DFT results

## bulk solid phase of InF3 (R-3c), etch reaction InF3(s) + 2 NMe3(g) → InF3(NMe3)2(g)
ωB97M-V//r2SCAN+rVV10 results
remark: only r2SCAN+rVV10 has a lab check's verdict
total reaction energy per atom removed: 0.38 eV